DFT results

Task: estimate the the mean of r2SCAN and BEEF-vdW result for oxygen adsorbed on Ru(0001) after dosing 30 L O2 at 450 K.
Answer: adsorption energy E_ads of the final O adatoms -1.92 eV and mean adsorption energy of oxygen -2.40 eV

Task: estimate the PET-MAD (a learned potential) result for oxygen adsorbed on Rh(111) after dosing 100 L O2 at 700 K.
Answer: adsorption energy E_ads of the final O adatoms -1.60 eV and mean adsorption energy of oxygen -2.45 eV

Task: estimate the BEEF-vdW (VASP) result for oxygen adsorbed on Pt(111) after dosing 300 L O2 at 600 K.
Answer: adsorption energy E_ads of the final O adatoms -0.955 eV and mean adsorption energy of oxygen -0.948 eV